Simulation summary

According to HISS, C10H6B2F4N4 [C2/m] has an electron effective mass of 3.11 m_e.